Crystal & System & Theory & Remark & Reaction energy of filling the O vacancy (negative if favourable) (from ½Cl2, charge 0 when empty and +1 when filled, Fermi level at the conduction band minimum) [eV] & Reaction energy of filling the O vacancy (negative if favourable) (from ½Cl2, charge +2 when empty and +1 when filled, Fermi level at the conduction band minimum) [eV] \\
\hline
chlorine substituting for oxygen in amorphous InGaZnO$_4$ generated with a cooling rate of 3 K/ps & oxygen site, original nearest neighbors: Zn 1.99 Å, In 2.03 Å, In 2.05 Å & HISS & a learned potential made the glass; not checked against measurements; one site in one model & -1.45 & -2.91 \\